Simulation summary

K2Mg(CO3)2 (R-3m)
functional: hybrid DFT (HSE06)
calculated energy gap: 6.18 eV

RbSrAs (P4/nmm)
functional: hybrid DFT (HSE06)
calculated energy gap: 1.46 eV

wulfenite (lead molybdenum oxide) (#88)
functional: DD-r2SCANH with spin-orbit coupling
calculated energy gap: 4.22 eV

KLiTe (P4/nmm)
functional: hybrid DFT (HSE06)
calculated energy gap: 3.28 eV

Sr2YBiO6 (#225)
functional: hybrid DFT (HSE06)
calculated energy gap: 4.06 eV

Tl2BeSiTe4 (#121)
functional: r2SCAN+rVV10
calculated energy gap: 0.64 eV

ScOI (C2/m)
functional: hybrid DFT (HSE06)
calculated energy gap: 3.09 eV

KCdAs (P63/mmc)
functional: G0W0 with spin-orbit coupling
calculated energy gap: 0.37 eV

Ca2SbBr (#166)
functional: r2SCAN+rVV10
calculated energy gap: 1.31 eV

K2NiF6 (Fm-3m)
functional: hybrid DFT (HSE06)
calculated energy gap: 4.57 eV

TlLaSe2 (R-3m)
functional: DD-r2SCANH with spin-orbit coupling
calculated energy gap: 2.45 eV

Na4BeP2 (#166)
functional: r2SCAN+rVV10
calculated energy gap: 1.46 eV

Nb4FeGe (#124)
functional: DFT (r2SCAN)
calculated energy gap: 0.00 eV

KNaTe (#194)
functional: G0W0 with spin-orbit coupling
calculated energy gap: 3.35 eV

Ca2BiCl (#166)
functional: r2SCANh
calculated energy gap: 1.30 eV

LiMgSb (#216)
functional: HSE06+D3
calculated energy gap: 1.59 eV

double perovskite Ba2YBiO6 (#225)
functional: hybrid DFT (HSE06)
calculated energy gap: 3.86 eV

cubic caesium lead bromide (#221)
functional: r2SCAN+rVV10
calculated energy gap: 1.89 eV

Sr2SbBr (#166)
functional: hybrid DFT (HSE06)
calculated energy gap: 1.61 eV

lithium zinc antimonide (#216)
functional: hybrid DFT (HSE06)
calculated energy gap: 1.38 eV

NaZnP (P4/nmm)
functional: hybrid DFT (HSE06)
calculated energy gap: 1.77 eV

β-hafnium nitride bromide
functional: hybrid DFT (HSE06)
calculated energy gap: 2.82 eV

HfNCl (Pmmn)
functional: r2SCAN+D4
calculated energy gap: 2.55 eV
measured: HfNCl (β, R-3m): band gap 3.5 eV (indirect, approximate)

KTlO2 (#166)
functional: hybrid DFT (HSE06)
calculated energy gap: 2.08 eV